{"formula": "Sc₆SiGeC₂", "sg": "Fm3̄m", "xc": "mBEEF", "cell volume per atom [Å³ per atom]": 17}
{"formula": "delafossite silver aluminum oxide", "sg": "R3̄m", "case": "+1.5% shear strain between [0001] and [11-20]", "xc": "SG4", "static relative permittivity": 11}
{"formula": "BiGa₂AgSe₂", "sg": "I4̄m2", "xc": "PET-MAD-S 1.6 (machine-learned potential)", "remark": "without LO-TO splitting", "highest optical phonon frequency at Γ [cm⁻¹]": 227}
{"formula": "NbCoMo4", "sg": "Cmm2", "case": "+0.8% biaxial strain in the (001) plane", "xc": "DFT-PBEsol", "remark": "without LO-TO splitting", "highest optical phonon frequency at Γ [cm⁻¹]": 272}